Calculated properties

Compound, Space group, Functional, Remark, Result, experimental value
BaFe₂O₅Y, P4/mmm, DFT-HSE06, -, high-frequency dielectric constant ε∞ 7.93; refractive index n 2.82; birefringence Δn 1.240; below-bandgap Fresnel reflectance 0.226; electronic polarizability volume 19.2 Å³ per formula unit, -
BaSr2As2, P-3m1, DFT-HSE06, -, high-frequency dielectric constant ε∞ 6.41; refractive index n 2.53; birefringence Δn 0.067; below-bandgap Fresnel reflectance 0.188; electronic polarizability volume 27.5 Å³ per formula unit, -
CoGaSe₈V₃, R3m, r²SCAN and PBEsol+U, -, high-frequency dielectric constant ε∞ 18.1; phonon contribution to the static permittivity 1.29; refractive index n 4.26; birefringence Δn 0.084; below-bandgap Fresnel reflectance 0.384; electronic polarizability volume 54.2 Å³ per formula unit, -
HgMgSe₄Zn₂, I4̄2m, DFT-HSE06, -, high-frequency dielectric constant ε∞ 6.12; refractive index n 2.47; birefringence Δn 0.015; below-bandgap Fresnel reflectance 0.180; electronic polarizability volume 29.9 Å³ per formula unit, -
H₃O₉P₃Sc₂, P6₃/m, DFT-HSE06, -, high-frequency dielectric constant ε∞ 2.51; refractive index n 1.58; birefringence Δn 0.038; below-bandgap Fresnel reflectance 0.051; electronic polarizability volume 18.7 Å³ per formula unit, -
FeMgO₆Si₂, C2/c, r²SCAN+U and HSE06, -, high-frequency dielectric constant ε∞ 2.85; phonon contribution to the static permittivity 4.15; refractive index n 1.69; birefringence Δn 0.011; below-bandgap Fresnel reflectance 0.066; electronic polarizability volume 10.1 Å³ per formula unit, "FeMgO6Si2 (phase not stated): refractive index 1.737 (at 589 nm, greatest principal value)"
Dy₂S₄Zn, Pnma, DFT-HSE06, -, high-frequency dielectric constant ε∞ 5.23; refractive index n 2.29; birefringence Δn 0.013; below-bandgap Fresnel reflectance 0.153; electronic polarizability volume 23.4 Å³ per formula unit, -
CaCrF₅, C2/c, DFT-HSE06, -, high-frequency dielectric constant ε∞ 2.15; refractive index n 1.47; birefringence Δn 0.029; below-bandgap Fresnel reflectance 0.036; electronic polarizability volume 6.55 Å³ per formula unit, -
barium zinc fluoride, Pnma, DFT-HSE06, -, high-frequency dielectric constant ε∞ 2.33; refractive index n 1.53; birefringence Δn 0.027; below-bandgap Fresnel reflectance 0.043; electronic polarizability volume 6.49 Å³ per formula unit, "BaZnF4 (Cmc21): refractive index 1.517 (at 530 nm, along c)"
Ba₂O₈Sn₃, C2/m, DFT-HSE06, -, high-frequency dielectric constant ε∞ 3.38; refractive index n 1.84; birefringence Δn 0.082; below-bandgap Fresnel reflectance 0.087; electronic polarizability volume 22.3 Å³ per formula unit, -
TlMgAsO4·6H2O, Pmn21, r²SCAN and r²SCAN+rVV10, has imaginary modes, high-frequency dielectric constant ε∞ 2.63; refractive index n 1.62; birefringence Δn 0.009; below-bandgap Fresnel reflectance 0.056; electronic polarizability volume 20.1 Å³ per formula unit; highest polar LO phonon frequency 3539 cm^-1, -
LaN₃O₃SrTa₂, P1, DFT-HSE06, -, high-frequency dielectric constant ε∞ 6.56; refractive index n 2.56; birefringence Δn 0.309; below-bandgap Fresnel reflectance 0.192; electronic polarizability volume 20.5 Å³ per formula unit, -
Ag₂AlCoF₇, P1̄, r²SCAN+U and HSE06, -, high-frequency dielectric constant ε∞ 2.41; refractive index n 1.55; birefringence Δn 0.007; below-bandgap Fresnel reflectance 0.047; electronic polarizability volume 10.6 Å³ per formula unit; highest polar LO phonon frequency 681 cm^-1, -
B₂O₅Pb₂, P1, DFT-HSE06, -, high-frequency dielectric constant ε∞ 3.99; refractive index n 2.00; birefringence Δn 0.078; below-bandgap Fresnel reflectance 0.111; electronic polarizability volume 14.5 Å³ per formula unit, -
cubic double perovskite CrO₆Sr₂Ta, -, PBEsol+U, has imaginary modes, high-frequency dielectric constant ε∞ 5.33; refractive index n 2.31; birefringence Δn 0.000; below-bandgap Fresnel reflectance 0.156; electronic polarizability volume 17.1 Å³ per formula unit; highest polar LO phonon frequency 775 cm^-1, -
SnHPO4, P21/c, r²SCAN and r²SCAN+rVV10, -, high-frequency dielectric constant ε∞ 3.38; phonon contribution to the static permittivity 18.6; refractive index n 1.84; birefringence Δn 0.069; below-bandgap Fresnel reflectance 0.087; electronic polarizability volume 9.26 Å³ per formula unit, -
AsInS₃, Cmc2₁, DFT-HSE06, -, high-frequency dielectric constant ε∞ 8.61; refractive index n 2.93; birefringence Δn 0.823; below-bandgap Fresnel reflectance 0.242; electronic polarizability volume 18.7 Å³ per formula unit, -
MoO₆Y₂, P4₂/mnm, DFT-HSE06, -, high-frequency dielectric constant ε∞ 4.52; refractive index n 2.13; birefringence Δn 0.072; below-bandgap Fresnel reflectance 0.130; electronic polarizability volume 15.6 Å³ per formula unit, -
KNiAl2(PO4)3·2H2O, C2/c, DFT-HSE06, -, high-frequency dielectric constant ε∞ 2.45; refractive index n 1.57; birefringence Δn 0.025; below-bandgap Fresnel reflectance 0.049; electronic polarizability volume 21.2 Å³ per formula unit, -
AsCa₂O₁₂W₂Y, I4₁/a, DFT-r2SCAN, -, high-frequency dielectric constant ε∞ 3.71; phonon contribution to the static permittivity 9.66; refractive index n 1.93; birefringence Δn 0.025; below-bandgap Fresnel reflectance 0.100; electronic polarizability volume 25.5 Å³ per formula unit, "refractive index 1.92 (paraniite-(Y), single crystal, at 589 nm, along c)"
cubic perovskite praseodymium orthoaluminate, -, DFT-HSE06, -, high-frequency dielectric constant ε∞ 4.21; refractive index n 2.05; birefringence Δn 0.000; below-bandgap Fresnel reflectance 0.119; electronic polarizability volume 6.58 Å³ per formula unit, -
HfGeS3, Pnma, r²SCAN and r²SCAN+rVV10, -, high-frequency dielectric constant ε∞ 7.20; phonon contribution to the static permittivity 8.52; refractive index n 2.68; birefringence Δn 0.452; below-bandgap Fresnel reflectance 0.209; electronic polarizability volume 18.5 Å³ per formula unit, -
Li2FeBr4, Cmmm, r²SCAN+U and HSE06, -, high-frequency dielectric constant ε∞ 3.42; phonon contribution to the static permittivity 6.63; refractive index n 1.85; birefringence Δn 0.079; below-bandgap Fresnel reflectance 0.089; electronic polarizability volume 17.5 Å³ per formula unit, -
AgO₂₄P₆Ti₄, P1̄, DFT-HSE06, -, high-frequency dielectric constant ε∞ 3.82; refractive index n 1.95; birefringence Δn 0.230; below-bandgap Fresnel reflectance 0.104; electronic polarizability volume 52.0 Å³ per formula unit, -